DFT results

TiVNi2Ga2 (P6_3/mmc) by GGA-PBE -> maximum local magnetic moment 0.54 μ_B, saturation magnetization 0.00 T, spin polarization ratio at the Fermi energy (absolute value) 0.0 %, energy gain of the FM state over the most stable alternative spin configuration -4 meV per magnetic atom
Co3Al4 (R-3m) by r²SCAN -> mass density 5.32 g/cm³, energy of cohesion 4.47 eV atom⁻¹, DOS(E_F) 0.664 per eV per atom
CaGe2F6 (Pmn2_1) by GGA-PBE -> computed bandgap energy 4.9 eV
MnNi3Be2 (P4/mmm) by r²SCAN -> cell volume per atom 10 Å^3/atom